Computed values

Within r2SCAN+rVV10, a film of TiO$_2$(101) (I4$_1$/amd) on LaAlO$_3$(110) (Pm-3m) is found to have a work per unit area to separate the interface into two free surfaces of 1.64 J/m^2, a minimum atom–atom distance between film and substrate of 1.88 Å and an interface dipole potential step ΔV of 1.00 eV.
Within r2SCAN+rVV10, a film of Al$_2$O$_3$(0001) (R-3c) on Ba$_3$P$_2$O$_8$(0001) (R-3m) is found to have a work per unit area to separate the interface into two free surfaces of 1.53 J/m^2, a minimum atom–atom distance between film and substrate of 1.86 Å and an interface dipole potential step ΔV of 2.31 eV.
Fm-3m SrF2(111) on Fm-3m HfO2(111) was studied in r2SCAN+rVV10, where its work per unit area to separate the interface into two free surfaces equals 0.800 J/m^2, its minimum atom–atom distance between film and substrate equals 2.07 Å and its interface dipole potential step ΔV equals -1.03 eV.
Fm-3m LiI(100) on I4/mmm Sr4As2O(001) was studied in r2SCAN+rVV10, where its work per unit area to separate the interface into two free surfaces equals 0.571 J/m^2, its minimum atom–atom distance between film and substrate equals 2.51 Å and its interface dipole potential step ΔV equals 1.09 eV.
Within r2SCAN+rVV10, a film of SrSnO$_3$(001) (Pnma) on Ge(110) (Fd-3m), lattice match 2 is found to have a work per unit area to separate the interface into two free surfaces of 1.68 J/m^2, a minimum atom–atom distance between film and substrate of 1.82 Å and an interface dipole potential step ΔV of -0.768 eV.
Within r2SCAN+rVV10, a film of RuO$_2$(100) (P4$_2$/mnm) on ZrSi$_2$(001) (Cmcm) is found to have a work per unit area to separate the interface into two free surfaces of 3.66 J/m^2, a minimum atom–atom distance between film and substrate of 1.66 Å and a Φ(RuO$_2$) − Φ(ZrSi$_2$) of 1.31 eV.
a film of SnO$_2$(100) (P4$_2$/mnm) on Te$_2$O$_5$(001) (P2$_1$) was studied in r2SCAN+rVV10, where its work per unit area to separate the interface into two free surfaces equals 1.09 J/m^2, its minimum atom–atom distance between film and substrate equals 2.06 Å and its interface dipole potential step ΔV equals 0.847 eV.
Ru(0001) on W-ended WC(0001) (tungsten carbide structure) was studied in r2SCAN+rVV10, where its reversible work per unit area to separate the interface into two free surfaces equals 5.85 J/m^2, its metal–substrate work of adhesion W$_a$ (not exceeding 2σ_metal) equals 5.85 J/m^2, its equilibrium contact angle equals 36.4 deg and its vertical distance across the interface equals 2.26 Å.
Within r2SCAN+rVV10, a film of RbF(100) (Fm-3m) on CaS(100) (Fm-3m), lattice match 2 is found to have a work per unit area to separate the interface into two free surfaces of 0.299 J/m^2, a minimum atom–atom distance between film and substrate of 2.29 Å and an interface dipole potential step ΔV of -1.96 eV.
Within r2SCAN+rVV10, a film of SnO$_2$(100) (P4$_2$/mnm) on SnSe$_2$(0001) (P-3m1) is found to have a work per unit area to separate the interface into two free surfaces of 0.341 J/m^2, a minimum atom–atom distance between film and substrate of 2.98 Å and an interface dipole potential step ΔV of 0.639 eV.
a film of PbO(100) (Pbcm) on MgB$_9$N(10-11) (R-3m), lattice match 2 was studied in r2SCAN+rVV10, where its work per unit area to separate the interface into two free surfaces equals 1.02 J/m^2, its minimum atom–atom distance between film and substrate equals 1.41 Å and its interface dipole potential step ΔV equals -1.05 eV.
a film of W(100) (Im-3m) on AlGaN$_2$(010) (Pmc2$_1$) [wurtzite (10-10)] was studied in r2SCAN+rVV10 (remark: this method failed a lab check: work of separation), where its work per unit area to separate the interface into two free surfaces equals 3.50 J/m^2.
a film of KCl(100) (Fm-3m) on Ba$_2$OTe(001) (P4/nmm) was studied in r2SCAN+rVV10, where its work per unit area to separate the interface into two free surfaces equals 0.231 J/m^2, its minimum atom–atom distance between film and substrate equals 3.38 Å and its interface dipole potential step ΔV equals -0.156 eV.
Within r2SCAN+rVV10, a film of CdCl$_2$(0001) (R-3m) on Sr$_2$NI(11-20) (R-3m), lattice match 2 is found to have a work per unit area to separate the interface into two free surfaces of 0.264 J/m^2, a minimum atom–atom distance between film and substrate of 3.15 Å and an interface dipole potential step ΔV of 1.06 eV.
a film of Cu(111) (Fm-3m) on MoP$_2$(010) (Cmc2$_1$), lattice match 3 was studied in r2SCAN+rVV10, where its work per unit area to separate the interface into two free surfaces equals 2.10 J/m^2, its minimum atom–atom distance between film and substrate equals 2.19 Å and its Φ(Cu) − Φ(MoP$_2$) equals 0.155 eV.
a film of MoS$_2$(0001) (P6$_3$/mmc) on Bi$_2$TeO$_5$(100) (Aem2) was studied in r2SCAN+rVV10, where its work per unit area to separate the interface into two free surfaces equals 0.339 J/m^2, its minimum atom–atom distance between film and substrate equals 3.19 Å and its interface dipole potential step ΔV equals 0.0675 eV.
Within r2SCAN+rVV10, Im-3m Li(100) on Fm-3m HfB12(100) is found to have a work per unit area to separate the interface into two free surfaces of 3.11 J/m^2, a minimum atom–atom distance between film and substrate of 1.97 Å and a Φ(Li) − Φ(HfB$_{12}$) of -1.69 eV.
P63mc ZnO(11-20) on I41/amd TiO2(112) was studied in r2SCAN+rVV10, where its work per unit area to separate the interface into two free surfaces equals 1.57 J/m^2, its minimum atom–atom distance between film and substrate equals 1.90 Å and its interface dipole potential step ΔV equals -1.26 eV.
Within r2SCAN+rVV10, a film of CaF$_2$(111) (Fm-3m) on BaTiO$_3$(100) (P4mm) is found to have a work per unit area to separate the interface into two free surfaces of 0.806 J/m^2, a minimum atom–atom distance between film and substrate of 2.01 Å and an interface dipole potential step ΔV of -0.675 eV.
Within r2SCAN+rVV10, a film of ZnO(0001)A (P6$_3$mc) on CeO$_2$(111) (Fm-3m) is found to have a work per unit area to separate the interface into two free surfaces of 1.34 J/m^2, a minimum atom–atom distance between film and substrate of 1.99 Å and an interface dipole potential step ΔV of 0.464 eV.
a film of TiC(100) (Fm-3m) on CdO(100) (Fm-3m) was studied in r2SCAN+rVV10 (remark: this method failed a lab check: work of separation), where its work per unit area to separate the interface into two free surfaces equals 1.01 J/m^2.
a film of La$_3$TaO$_7$(001) (Cmcm) on LaAlO$_3$(10-14) (R-3c) was studied in r2SCAN+rVV10, where its work per unit area to separate the interface into two free surfaces equals 1.82 J/m^2, its minimum atom–atom distance between film and substrate equals 1.86 Å and its interface dipole potential step ΔV equals -0.180 eV.
Within r2SCAN+rVV10, a film of Cu(111) (Fm-3m) on Ba$_3$As$_2$O$_8$(0001) (R-3m) (remark: this method failed a lab check: work of separation) is found to have a work per unit area to separate the interface into two free surfaces of 0.415 J/m^2.
Within r2SCAN+rVV10, a film of Pt(111) (Fm-3m) on Ni$_3$C(01-12) (R-3c) is found to have a work per unit area to separate the interface into two free surfaces of 4.28 J/m^2, a minimum atom–atom distance between film and substrate of 2.42 Å and a Φ(Pt) − Φ(Ni$_3$C) of 1.22 eV.
a film of K(100) (Im-3m) on Bi$_2$GeO$_5$(100) (Cmc2$_1$) was studied in r2SCAN+rVV10 (remark: this method failed a lab check: work of separation), where its work per unit area to separate the interface into two free surfaces equals 0.956 J/m^2.
a film of Ca(100) (Fm-3m) on Ni$_3$P(110) (I-4) was studied in r2SCAN+rVV10, where its work per unit area to separate the interface into two free surfaces equals 2.20 J/m^2, its minimum atom–atom distance between film and substrate equals 2.66 Å and its Φ(Ca) − Φ(Ni$_3$P) equals -2.03 eV.
Within r2SCAN+rVV10, a film of CdO(100) (Fm-3m) on ScAlN$_2$(010) (Pmc2$_1$) [wurtzite (10-10)] is found to have a work per unit area to separate the interface into two free surfaces of 1.74 J/m^2, a minimum atom–atom distance between film and substrate of 2.15 Å and an interface dipole potential step ΔV of 0.294 eV.
Within r2SCAN+rVV10, P63mc PbI2(0001) [4H polytype] on R-3m RbDyO2(0001) is found to have a work per unit area to separate the interface into two free surfaces of 0.194 J/m^2, a minimum atom–atom distance between film and substrate of 3.67 Å and an interface dipole potential step ΔV of 2.03 eV.
a film of W(100) (Im-3m) on Sc$_3$InN(100) (Pm-3m) was studied in r2SCAN+rVV10, where its work per unit area to separate the interface into two free surfaces equals 5.51 J/m^2, its minimum atom–atom distance between film and substrate equals 2.12 Å and its Φ(W) − Φ(Sc$_3$InN) equals 1.12 eV.
Within r2SCAN+rVV10, a film of SrCl$_2$(110) (Fm-3m) on ZrO$_2$(110) (Pca2$_1$) is found to have a work per unit area to separate the interface into two free surfaces of 1.39 J/m^2, a minimum atom–atom distance between film and substrate of 2.47 Å and an interface dipole potential step ΔV of -0.194 eV.
a film of PbI$_2$(0001) (P6$_3$mc) [4H polytype] on KErTe$_2$(0001) (R-3m) was studied in r2SCAN+rVV10, where its work per unit area to separate the interface into two free surfaces equals 0.226 J/m^2, its minimum atom–atom distance between film and substrate equals 3.64 Å and its interface dipole potential step ΔV equals 1.43 eV.
Within r2SCAN+rVV10, a film of MgO(100) (Fm-3m) on BeS(100) (F-43m) is found to have a work per unit area to separate the interface into two free surfaces of 1.32 J/m^2, a minimum atom–atom distance between film and substrate of 1.57 Å and an interface dipole potential step ΔV of -2.28 eV.